MnGe (P213, cubic) / CHGNet 0.3.0 (machine-learned potential) (remark: without LO-TO splitting) / maximum zone-center phonon frequency (no LO-TO splitting) 187 1/cm